First-principles data

Crystal; Symmetry; System; Theory; Remark; Result
interstitial O near the interface of Si4O5N2 on Si(001); -; 0.1 Å into the amorphous Si4O5N2 from interface 1, bonded to 2 Si at charge 0, bonded to 2 Si at charge -2; TASK; "one site in one model; its rebonding leaves an atom further out short of a bond; the same calculation in HSE06 missed its lab check"; effective correlation energy U_eff at charge state -1 -3.51 eV
wet-etch reaction in which aqueous HF₂⁻ breaks the Si-Si bond of silicon modeled as a SiH(SiH₃)₂-SiH₃ cluster; -; 1 explicit waters beyond the reactants, c(etchant) = 1 mol/L, associative; ωB97M-V/C-PCM//B3LYP-D4; "this method missed its lab check; no saddle was found, so a constrained structure stands in for it; with so few waters the separated reactants lie too high, so the etchant seems too reactive"; Gibbs free energy of TS2 (Si–Si bond cleavage) relative to the separated reactants at 25 °C 114.3 kJ mol⁻¹
AlMe2(OiPr) adsorbed on bare Al(111); -; coverage 0.91 per nm², intact; vdW-DF2; "the same calculation in r2SCAN+rVV10 missed its lab check; counts from the monomer, though the vapour can be largely dimers"; binding energy to the surface (negative if bound) -1.16 eV
HfO2; Pca21; Zr on Hf's site; DD-RSH-CAM; -; "nearest-neighbour Zr–O distance, charge state 0 2.03 Å; off-center displacement of Zr (charge state 0) 0.01 Å; nearest-neighbour Zr–O distance, charge state -4 2.08 Å; off-center displacement of Zr (charge state -4) 0.47 Å"
RuAl(110) with 4.0 F per nm² on its terrace; -; etch step *RuF3 + *F → RuF4(g) (the Ru is an adatom, and takes F from the terrace), 1.00 nm² cell; r2SCAN+rVV10; "not checked against measurements; r2SCAN+rVV10's magnetism here may be an artefact"; reaction energy to the adsorbed products, before desorption 1.04 eV
Si₃Ge (space group P-4m2) in which Ga replaces 0.694% of the Si atoms (2.5×10²⁰ cm⁻³); -; long-range-ordered alloy, q = 0 dopant with periodic images, nearest neighbors 2 Si and 2 Ge, r2SCAN lattice of the undoped host, site point group mm2, no SOC; LAK on r2SCAN geometries; "not checked against measurements; another form is close in energy, and other methods may prefer it"; cell volume times rms matrix element of the dopant potential between valence states separated by 0.40 Å⁻¹ and lying 0.08 eV from the band edge 220 eV Å³
o-ZrO₂ (Pca2₁, polar) with 3.12% of O sites vacant and uncompensated; -; lattice-matched to the (111) plane of the polar phase at -2% biaxial strain, in its own lowest-energy orientation, Zr₃₂O₆₂ supercell; DFT-LDA; not checked against measurements; calculated electronic band gap (counting any defect levels) 1.32 eV
hexagonal Ti₂AlC; P6₃/mmc; Y diffusion via vacancies, Al-site substitutional–vacancy pair, vacancy also on the Al site; r2SCAN meta-GGA; not checked against measurements; solute–vacancy binding energy (positive = attractive) -0.02 eV
alpha-aluminum oxide; R3̄c; Oᵢ–La_Al pair, charge -1, spin 1/2, about C1 symmetry, nucleus: O with 2 Al at 1.85 Å, 1 O at 1.87 Å and 1 La at 2.44 Å, part of the defect and with the most spin; r2SCAN on HSE06 geometries; this charge is never the stable one; "quadrupolar coupling constant χ of oxygen-17 -6.18 MHz; net spin within the atom's Voronoi cell 0.488 electrons"
Si(100)-(2×1), with one H on each dimer atom; -; "C atom (in C5H12CuNO; bonded to 2 H, N and C) of the adsorbed product of the step Si-H* + Cu(dmap)2 → Si-Cu(dmap)* + Hdmap (dmap = 1-dimethylamino-2-propoxo), coverage 0.85 per nm²"; PBEsol ΔSCF on r2SCAN+rVV10 geometries; "its lab check passed, but had no case like this; the product may have lower forms"; C 1s core ionization energy (relative to the vacuum level of the surface with no adsorbate, calibrated using one experimental peak) 290.37 eV
SiH₃Cl* → SiH₂Cl* + H* on Si-terminated RhSi(011) (MnP type, b < a < c) with 8.8 Cl nm⁻² preadsorbed; -; cell cross-section 1.58 nm^2; harmonic transition-state theory on r2SCAN+rVV10//rev-vdW-DF2; "the same calculation in rev-vdW-DF2 missed its lab check on clean surfaces' barriers; the layer rearranges into a higher form than its reference, and a lower one may exist; an adsorbed state may be short-lived"; log₁₀(k_−1/s⁻¹), reverse step, per site with θ = 1 for each reacting adsorbate, T = 300 °C -0.7
bare Ag(111) surface; -; ordered monolayer of the carboxylic acid C11H5F17O2 (R-COOH → RCOO* + ½ H2, R = 1H,1H,2H,2H-perfluorodecyl); r2SCAN+rVV10 on rev-vdW-DF2 geometries; "not checked against measurements; a small difference, which magnifies errors"; "energy change per molecule added on taking the packing density from 2.32 to 2.78 per nm² (negative if energy is released) -1.3 eV; energy change per molecule added on taking the packing density from 2.78 to 3.47 per nm² (negative if energy is released) -1.6 eV"
solid Ti(C18H15As)2Cl4 (C18H15As has SMILES c1ccc([As](c2ccccc2)c2ccccc2)cc1); -; molecular crystal, space group P1̄, Z = 1 per primitive cell, ordered model of a disordered crystal; r2SCAN+rVV10//rev-vdW-DF2; "the same calculation in rev-vdW-DF2 missed its lab check on differences between like compounds; melting and decomposition are ignored; a very soft mode may overstate the entropy and pressure"; "log10 vapour pressure (Pa) at 25 °C -20.8; log10 vapour pressure (Pa) at 300 °C 0.3; log10 vapour pressure (Pa) at 350 °C 2.1; log10 vapour pressure (Pa) at 400 °C 3.6; temperature giving 1 Torr saturation vapor pressure over the solid 625 K"
stepped Ta(110) surface with a single Ni adatom at a close-packed step; -; -; transition-state theory on r2SCAN+rVV10 with PBEsol's prefactor; "this method missed its lab check on barriers; the program warned about an electronic state; the slab's magnetism may be an artefact"; "adatom jump rate per path on the terrace at 25 °C 3500 s⁻¹; adatom jump rate per path on the terrace at 100 °C 190000 s⁻¹; adatom jump rate per path on the terrace at 250 °C 1.9e+07 s⁻¹; adatom jump rate per path on the terrace at 400 °C 2.4e+08 s⁻¹"
gallium(III) phosphide; -; Zr_Ga, charge -1, spin 1, about Td symmetry, nucleus: Zr with 4 P at 2.51 to 2.52 Å, part of the defect and with the most spin; r2SCAN on HSE06 geometries; not checked against measurements; ⁹¹Zr nuclear quadrupole coupling constant (NQCC) 0.00 MHz
gaseous TeMe(NiPr2); -; name: (diisopropylamido)(methyl)tellurium; PBE0-D3(BJ)//ωB97X-D3(BJ); "not checked against measurements; the ion is at best metastable"; IE_ad 6.76 eV
magnesia; -; Ti_Mg–Al_Mg pair, charge 0, spin 3/2, about C2v symmetry, nucleus: Mg with 6 O at 2.09 to 2.33 Å, 2.95 Å from the atom with the most spin, mean of 2 alike; r2SCAN on HSE06 geometries; -; "²⁵Mg nuclear quadrupole coupling constant 6.31 MHz; net spin within the atom's Voronoi cell 0.033 electrons"
vapor-phase conversion of ScBr₃ to Sc((CH₃)₃CNH)Br₂ by protonolysis with (CH₃)₃CNH₂ (byproduct HBr); -; -; collision-limit rate theory on ωB97M-V//ωB97X-D3(BJ); "this method missed its lab check on rates; no saddle was found, and the real rate may be far lower; the pair may be trapped as a complex"; "upper bound on log10(reaction probability per collision) at 100 °C (high-pressure limit) -12.3; upper bound on log10(reaction probability per collision) at 200 °C (high-pressure limit) -10.0; upper bound on log10(reaction probability per collision) at 300 °C (high-pressure limit) -8.5; upper bound on log10(reaction probability per collision) at 400 °C (high-pressure limit) -7.4"
gallium zinc oxide (amorphous, 1 Ga per 1 Zn); -; "Zn atom (neighbours O at 1.83 and 2.01 Å; H at 1.54 Å; nearest metal Ga at 3.03 Å; 1.54 Å from the defect) at an O vacancy holding one H (charge +1; as H on metal; the missing O was bonded to 1 Ga and 3 Zn; nearest metals Zn at 2.0 Å, Zn at 2.0 Å, Ga at 2.1 Å, Zn at 2.1 Å and Ga at 3.2 Å)"; LAK on r2SCAN geometries; "such values missed their lab check; a learned potential made the glass"; "⁶⁷Zn NMR quadrupolar coupling parameter C_Q 51.1 MHz; η_Q 0.76"
H/Ru(0001) (1 ML, fcc hollow); -; C atom (bonded to 2 H, C and Si) of intact adsorbed (3-aminopropyl)triethoxysilane, surface coverage 0.63 nm⁻²; r2SCAN on r2SCAN+rVV10 geometries; at best metastable, as a reacted form is lower; C Bader charge (ground state) -0.66 e
amorphous In-Zn oxide (In:Zn = 5:1); -; "O atom (bonded to 3 In; to 4 In without the defect; 3.20 Å from the defect) at an O vacancy with one H 2.3 Å away (charge -1; as H on metal; the missing O was bonded to 1 In and 2 Zn; the metals nearest to the vacant site are Zn at 1.5 Å, Zn at 1.6 Å, In at 1.8 Å, In at 3.0 Å and In at 3.7 Å)"; r2SCAN meta-GGA; "not checked against measurements; a learned potential made the glass; it may ionize in a larger cell; metals trap two of the electrons, and in HSE06 such forms are almost never as stable as charge +1; without the cell's charged background, about 0.2 eV higher per unit of positive charge; with the core hole its sign may differ"; "initial-state contribution to the O 1s binding energy shift from the average over O atoms in the defect-free film -0.42 eV; initial-state oxygen 1s core-electron binding energy minus that of the same atom without the defect -0.28 eV"
Co/Cu(100) (single Co adatom, 0.25 ML C); -; -; transition-state theory on RPBE with r2SCAN+rVV10's prefactor; "not checked against measurements; the added element's arrangement is assumed"; "hopping rate per path in the easiest direction at 25 °C 11000 s⁻¹; hopping rate per path in the easiest direction at 100 °C 600000 s⁻¹; hopping rate per path in the easiest direction at 250 °C 5.5e+07 s⁻¹; hopping rate per path in the easiest direction at 400 °C 6.8e+08 s⁻¹"
V on Pd's site in amorphous Pd80Si20; -; mean over sites; PBEsol on r2SCAN geometries; "not checked against measurements; a learned potential made the glass; some hops differ from the host atom's; sites were chosen for an easy hop of the host's atom"; binding energy to a neighboring Pd vacancy (positive = attractive) -0.15 eV
alpha-quartz silicon dioxide; P3₂21; Sn_Si–Ge_Si pair, net spin moment: 0 μB for charge 0, 1 μB for charge -1; DD-r2SCAN; the same atoms are lower as another defect; "ε(0/-1) − E_v 7.94 eV; E_c − ε(0/-1) 2.64 eV"